{"formula": "isolated neutral Ni–In diatomic system", "case": "lowest electronic state found, relative to the separate atoms", "xc": "scalar-relativistic LDA", "remark": "not checked against measurements", "pair interaction energy at an interatomic distance of 0.3 Å [eV]": 8578.2, "pair interaction energy at an interatomic distance of 0.35 Å [eV]": 5767.6, "pair interaction energy at an interatomic distance of 0.4 Å [eV]": 4012.6, "pair interaction energy at an interatomic distance of 0.45 Å [eV]": 2893.2, "pair interaction energy at an interatomic distance of 0.5 Å [eV]": 2083.1, "pair interaction energy at an interatomic distance of 0.6 Å [eV]": 1094.5}
{"formula": "ZnInGaO4", "sg": "R3m", "case": "B on Ga's site, ordered model, neutral, averaged over directions", "xc": "r2SCAN + T-matrix and Boltzmann transport", "remark": "this method missed its lab check; the real, disordered material conducts heat much less well", "300 K lattice thermal conductivity at a defect density of 1E17 cm-3 [W/m-K]": 24.8, "phonon heat conductivity for 1 × 10¹⁸ defects per cubic centimetre at 300 K [W/m-K]": 24.7, "lattice thermal conductivity at 300 K for a defect concentration of 1 × 10¹⁹ cm⁻³ [W/m-K]": 24.2, "κ_latt(300 K) at a defect concentration of 1×10²⁰ cm⁻³ [W/m-K]": 20.6, "lattice thermal conductivity κL (300 K, 1e21 defects/cm³) [W/m-K]": 12.2}
{"formula": "dissociation of adsorbed C2H4 into adsorbed CH2CH and H on CH3C-precovered Ir(111) (3.9 CH3C per nm²)", "case": "1.03 nm² cell", "xc": "r2SCAN+rVV10//rev-vdW-DF2", "remark": "the same calculation in rev-vdW-DF2 missed its lab check on clean surfaces' barriers", "reaction barrier measured from the adsorbed reactant [eV]": 0.40, "reverse reaction barrier with respect to separately adsorbed products [eV]": 0.60, "change in apparent activation energy relative to the clean surface, both measured from the gas phase [eV]": 0.46}
{"formula": "bare α-Al2O3 (0001) substrate", "case": "C atom (bonded to H and 2 C) of intact adsorbed hexafluoroacetylacetone (enol), coverage 0.73 per nm²", "xc": "HSE06 ΔSCF on r2SCAN+rVV10 geometries", "remark": "its lab check passed, but had no case like this; at best metastable, as a reacted form is lower; a bond of the surface opens", "C 1s binding energy (referenced to the vacuum level of the adsorbate-free surface, calibrated to one measured line) [eV]": 290.18}
{"formula": "free-standing rutile (P42/mnm) TiO2(101) slab with 3 cation layers", "case": "bare", "xc": "LDA on r2SCAN+rVV10 geometries", "remark": "not checked against measurements", "surface energy γ (mean of both faces) [J/m²]": 1.50, "absolute difference in E_vac between the top and bottom surfaces [eV]": 0.00}
{"formula": "amorphous SiO2 with 4.1 OH per nm²", "case": "etch step (*O)3SiF + H(g) → (*O)2SiF• + *OH (H• breaking the Si-O back bond, from the O side), at a site where one Si atom starts bonded to F at 1.58, O at 1.60, O at 1.61, O at 1.63 Å, 1.45 nm² cell", "xc": "transition-state theory on RPBE//r2SCAN+rVV10", "remark": "r2SCAN+rVV10 missed its lab check on barriers; one patch of a glass that a learned potential made; one site of one small amorphous model; semilocal DFT tends to lower or remove radicals' barriers; the reference surface relaxed to a lower form; the surface is metastable, as it has a lower form", "base-10 logarithm of the forward rate per unoccupied site in s⁻¹, from the gas at 1 Torr, 25 °C": -16.3, "base-10 logarithm of the forward rate per unoccupied site in s⁻¹, from the gas at 1 Torr, 250 °C": -7.0, "base-10 logarithm of the forward rate per unoccupied site in s⁻¹, from the gas at 1 Torr, 600 °C": -2.0}
{"formula": "H-transfer step from adsorbed CCHCHCHCO to the Co(0001) surface, CCHCHCHCO* → CCHCCHCO* + H*", "xc": "harmonic transition-state theory on optB88-vdW//rev-vdW-DF2", "remark": "the same calculation in rev-vdW-DF2 missed its lab check on barriers", "log10 of the forward rate coefficient in s⁻¹ at 200 °C": 7.7, "log10 of the forward rate coefficient in s⁻¹ at 300 °C": 8.7, "log10 of the forward rate coefficient in s⁻¹ at 400 °C": 9.4, "log10 of the backward rate constant in site⁻¹ s⁻¹ at 300 °C and unit coverages": 8.5}
{"formula": "a 3-atom In cluster on bare GaN(10-10)", "case": "lowest form found, unreacted with the surface", "xc": "rev-vdW-DF2", "remark": "the same calculation in r2SCAN+rVV10 missed its lab check", "energy per atom to break the cluster up completely into isolated adatoms on the surface [eV]": 0.22, "energy required to detach a single atom from the cluster onto the bare surface as an isolated adatom [eV]": 0.52, "binding energy per atom relative to free atoms (positive = bound) [eV]": 2.37}
{"formula": "cubic trimolybdenum silicide (Mo3Si)", "sg": "Pm-3n", "case": "suspended 0.42 nm diameter [111]-oriented nanowire, 8 atoms per repeat, as Mo6Si2", "xc": "PBEsol + non-self-consistent spin-orbit coupling on rescaled r2SCAN geometries", "remark": "partly reconstructed from the ideal cut", "Fermi-level density of states D(EF) after broadening (EF lying in the energy gap) [states/(eV atom)]": 0.0003}
{"formula": "otherwise clean Ge(001)-2×1, strained by −3.0% in its plane", "case": "reaction BH2* → BH* + H* (decomposition of an adsorbed fragment; the group's H moves to a surface Ge atom that is two bonds from its site, and its B atom bonds to a surface Ge atom that is bonded to its site) at the two atoms of one dimer (Ge-BH2 and Ge-H), 2.41 nm² cell", "xc": "HSE06-D3(BJ)//r2SCAN+rVV10", "remark": "r2SCAN+rVV10 missed its lab check on barriers; the surface rearranged as it relaxed", "activation energy barrier (Ea) [eV]": 1.76, "reverse barrier [eV]": 1.11}
{"formula": "[Ni(OH)2(H2O)4]+ in aqueous media", "case": "octahedral, doublet", "xc": "B3LYP-D4/C-PCM with no outer waters", "length of the O–H bond to the most positive H atom [Å]": 0.973, "zero-point vibrational energy [kJ mol⁻¹]": 333.5, "coordination number of the Ni center": 6}
{"formula": "rutile TiO2 with 2 Al for Ti and 1 O vacancy in 16 formula units", "case": "lowest arrangement found, (110) film clamped to the lattice of IrO2, space group Cm, the ideal rutile cell's axes a ≤ b", "xc": "PBEsol on r2SCAN+rVV10 geometries", "remark": "this method missed its lab check; the rutile cell can't hold a distortion that may lower it; for one orientation of the dopants", "a-axis high-frequency permittivity ε∞": 6.36, "high-frequency dielectric constant along b": 6.36, "optical dielectric constant along the c axis": 6.87}